{"formula": "Mn impurity at the fcc Cu Σ9 (221)[1-10] symmetric tilt GB", "case": "replacing Cu, 2.61 solute atoms per nm²", "xc": "r2SCAN", "smallest distance between an manganese atom and any copper atom [angstrom]": 2.41, "net Bader charge of the Mn solute atom [e]": 0.77, "dilation normal to the GB plane relative to the clean GB [angstrom]": 0.04, "magnetic moment of the Mn solute [Bohr magnetons]": 4.04}